HSE06 run on ReSi5N8 (P1), close pair finished: calculated max. energy gap near E_F = 1.709 eV, calculated energy separation between the highest filled and lowest empty states = 1.709 eV
HSE06 run on MgMnBi2S4Br2 (C2/m), As substituting for S (4-fold site), 1 in 12 (remark: not the ground state) finished: calculated max. energy gap near E_F = 1.017 eV, calculated energy separation between the highest filled and lowest empty states = 0.674 eV, total spin magnetic moment of the cell = 14 μ_B, max. atomic spin moment m_s = 4.510 μ_B
TASK run on monoclinic Be2Zn4SeTe5 (Cm) finished: calculated max. energy gap near E_F = 2.713 eV, calculated energy separation between the highest filled and lowest empty states = 2.713 eV
SCAN0 run on tetragonal NbAsO5 (P4/n), substitutional hafnium impurity at the niobium site, site fraction 1/4 finished: calculated max. energy gap near E_F = 3.179 eV, calculated energy separation between the highest filled and lowest empty states = 2.813 eV, total spin magnetic moment of the cell = 1 μ_B, max. atomic spin moment m_s = 0.744 μ_B